Computed values

rev-vdW-DF2 with HSE06 band edges run on zinc-blende InP [F-43m], zinc-for-indium substitution, μ_i = μ_i(pure element) for every species (remark: not checked against measurements) finished: formation energy with Fermi level in mid gap = 0.12 eV, most stable charge with Fermi level in mid gap = -1 e
DFT-HSE06 run on alpha-SnO [P4/nmm], magnesium-for-tin substitution, μ_i = μ_i(pure element) for every species (remark: an unsure finite-size correction; not checked against measurements) finished: formation energy with Fermi level in mid gap = -2.27 eV, most stable charge with Fermi level in mid gap = 0.00 e, formation energy with Fermi level at valence band top (charge 0) = -2.27 eV
rev-vdW-DF2 with HSE06 band edges run on MgAl2O4 spinel [Fd-3m], sodium-for-magnesium substitution, μ_i = μ_i(pure element) for every species (remark: not checked against measurements) finished: formation energy with Fermi level in mid gap = 3.37 eV, most stable charge with Fermi level in mid gap = -1 e
r2SCAN with HSE06 band edges run on CuAu-ordered Ga0.5Al0.5As [P-4m2], tin-for-arsenic substitution, ordered compound, μ_i set to the pure elements (remark: not checked against measurements) finished: formation energy with Fermi level in mid gap = 2.13 eV, most stable charge with Fermi level in mid gap = -1 e
r2SCAN+rVV10 with HSE06 band edges run on trigonal Te [P3121], hydrogen in an interstitial position, μ_i = μ_i(pure element) for every species (remark: an unsure finite-size correction; not checked against measurements) finished: formation energy with Fermi level in mid gap = 0.89 eV, most stable charge with Fermi level in mid gap = 1 e
DFT-HSE06 run on 3C-GaP, germanium-for-gallium substitution, μ_i = μ_i(pure element) for every species (remark: a lower state may be missing; not checked against measurements) finished: formation energy with Fermi level in mid gap = 1.28 eV, most stable charge with Fermi level in mid gap = 1 e, formation energy with Fermi level at valence band top (charge +1) = 0.15 eV, formation energy with Fermi level at valence band top (charge 0) = 2.15 eV, formation energy with Fermi level at valence band top (charge -1) = 4.36 eV
r2SCAN+rVV10 with HSE06 band edges run on 2H-WSe2 [P63/mmc], nickel-for-tungsten substitution, best-case growth conditions for incorporation, μ_Ni = -0.5 eV and μ_W = -1.26 eV with the elemental standard states as zero (remark: not checked against measurements) finished: formation energy with Fermi level in mid gap = 2.66 eV
r2SCAN with HSE06 band edges run on ordered Hf0.5Zr0.5O2 [Cmmm], gallium-for-hafnium substitution, μ_i = μ_i(pure element) for every species (remark: not checked against measurements) finished: formation energy with Fermi level in mid gap = 5.98 eV, most stable charge with Fermi level in mid gap = -1 e
r2SCAN with HSE06 band edges run on B4 ZnO, aluminum in an interstitial position, μ_i = μ_i(pure element) for every species (remark: a lower state may be missing; an unsure finite-size correction; not checked against measurements) finished: formation energy with Fermi level in mid gap = -2.62 eV, most stable charge with Fermi level in mid gap = 3 e
r2SCAN with HSE06 band edges run on wurtzite InN, carbon-for-indium substitution, μ_i = μ_i(pure element) for every species (remark: an unsure finite-size correction; not checked against measurements) finished: formation energy with Fermi level in mid gap = 2.90 eV, most stable charge with Fermi level in mid gap = 1 e
rev-vdW-DF2 with HSE06 band edges run on monoclinic ZrO2 [P21/c], cerium-for-zirconium substitution, μ_i = μ_i(pure element) for every species (remark: not checked against measurements) finished: formation energy with Fermi level in mid gap = 0.89 eV, most stable charge with Fermi level in mid gap = 0.00 e
r2SCAN+rVV10 with HSE06 band edges run on ZnTe [F-43m], As on Te's site, with the pure elements as reservoirs (remark: not checked against measurements) finished: formation energy with Fermi level in mid gap = 0.55 eV, most stable charge with Fermi level in mid gap = -1 e
rev-vdW-DF2 with HSE06 band edges run on ScAl7N8 [Cm], Be on Sc's site, an ordered alloy, with the pure elements as reservoirs (remark: not checked against measurements) finished: formation energy with Fermi level in mid gap = 1.38 eV, most stable charge with Fermi level in mid gap = -1 e
rev-vdW-DF2 with HSE06 band edges run on B4C [Cm], oxygen in an interstitial position, μ_i = μ_i(pure element) for every species (remark: a lower state may be missing; not checked against measurements) finished: formation energy with Fermi level in mid gap = -1.83 eV, most stable charge with Fermi level in mid gap = 0.00 e
DFT-HSE06 run on B-Ta2O5, arsenic-for-tantalum substitution, μ_i = μ_i(pure element) for every species (remark: a hybrid suits this metal reservoir poorly; not checked against measurements) finished: formation energy with Fermi level in mid gap = 7.17 eV, most stable charge with Fermi level in mid gap = 0.00 e, formation energy with Fermi level at valence band top (charge +2) = 5.63 eV, formation energy with Fermi level at valence band top (charge +1) = 6.29 eV, formation energy with Fermi level at valence band top (charge 0) = 7.17 eV, formation energy with Fermi level at valence band top (charge -2) = 13.22 eV
r2SCAN with HSE06 band edges run on quartz (SiO2) [P3221], chromium-for-silicon substitution, μ_i = μ_i(pure element) for every species (remark: not checked against measurements) finished: formation energy with Fermi level in mid gap = 3.77 eV, most stable charge with Fermi level in mid gap = 0.00 e